DFT results

formula & system & method & remark & result \\
\hline
Si(001)-(2×1):H at an in-plane strain of +3.0% & neutral In atom on Si's site, periodic surface cell, 2.51 nm² & HSE06-D3(BJ)//r2SCAN+rVV10 & r2SCAN+rVV10 missed its lab check & layer-9-to-layer-2 segregation energy, negative values favour segregation -0.09 eV; E$_{seg}$, 9th → 3rd layer, under a dimer row (negative if favorable) 0.28 eV; E(layer 4, under a dimer row) − E(layer 9) 0.20 eV; E(layer 6) − E(layer 9) -0.02 eV; segregation energy from the ninth atomic layer to the top atomic layer, with that site's H gone to the gas as ½ H2 (negative if favourable) -0.62 eV \\
clean Si(001)-2x1, Sb top layer & neutral In atom on Si's site, periodic surface cell, 2.36 nm² & HSE06-D3(BJ)//r2SCAN+rVV10 & r2SCAN+rVV10 missed its lab check; its electronic state is in doubt & layer-9-to-layer-2 segregation energy, negative values favour segregation -0.77 eV; segregation energy to the 3rd atomic layer from the 9th, between the dimer rows (negative = energetically favored) -0.48 eV; E$_{seg}$(9→4), inter-row site, negative = favourable -0.29 eV \\
clean Si(001)-2x1, As top layer & neutral Ge atom on Si's site, periodic surface cell, 2.36 nm² & ωB97M-V//r2SCAN+rVV10 & r2SCAN+rVV10 missed its lab check & layer-9-to-layer-2 segregation energy, negative values favour segregation 0.03 eV; segregation energy to the 3rd atomic layer from the 9th, between the dimer rows (negative = energetically favored) -0.06 eV; E$_{seg}$, 9th → 3rd layer, under a dimer row (negative if favorable) 0.06 eV; E$_{seg}$(9→4), inter-row site, negative = favourable -0.05 eV; E(layer 4, under a dimer row) − E(layer 9) 0.04 eV; E(layer 6) − E(layer 9) 0.00 eV \\
H-covered diamond(001)-2×1 & neutral N atom on C's site, periodic surface cell, 1.01 nm² & r2SCAN+rVV10 & this method missed its lab check; a carrier lies partly on the slab's underside; includes a rearrangement of the surface & layer-9-to-layer-2 segregation energy, negative values favour segregation -0.44 eV; segregation energy to the 3rd atomic layer from the 9th, between the dimer rows (negative = energetically favored) -0.09 eV; E$_{seg}$, 9th → 3rd layer, under a dimer row (negative if favorable) -0.80 eV; E$_{seg}$(9→4), inter-row site, negative = favourable -0.22 eV \\
clean Si(001)-2×1, with its top layer of Ge & neutral In atom on Si's site, 2.36 nm² cell & r2SCAN+rVV10 & this method missed its lab check; may include the trapping of the dopant's carrier & layer-9-to-layer-2 segregation energy, negative values favour segregation -0.89 eV; segregation energy to the 3rd atomic layer from the 9th, between the dimer rows (negative = energetically favored) -0.47 eV; E$_{seg}$, 9th → 3rd layer, under a dimer row (negative if favorable) -0.83 eV; E$_{seg}$(9→4), inter-row site, negative = favourable -0.36 eV; E(layer 6) − E(layer 9) -0.08 eV \\
clean Si(001)-2×1, with its top layer of P & neutral Sn atom on Si's site, 2.36 nm² cell & rev-vdW-DF2//r2SCAN+rVV10 & r2SCAN+rVV10 missed its lab check & segregation energy from the ninth atomic layer to the second atomic layer (negative if favourable) -0.56 eV; segregation energy from the ninth atomic layer to the third atomic layer (between the dimer rows) (negative if favourable) -0.46 eV; segregation energy from the ninth atomic layer to the fourth atomic layer (between the dimer rows) (negative if favourable) -0.32 eV; segregation energy from the ninth atomic layer to the fourth atomic layer (under a dimer row) (negative if favourable) 0.25 eV; segregation energy from the ninth atomic layer to the sixth atomic layer (negative if favourable) -0.02 eV \\
clean Si(001)-2×1, with its top layer of Sb & neutral C atom on Si's site, 2.36 nm² cell & r2SCAN+rVV10 & this method missed its lab check; includes a rearrangement of the surface & layer-9-to-layer-2 segregation energy, negative values favour segregation -0.02 eV \\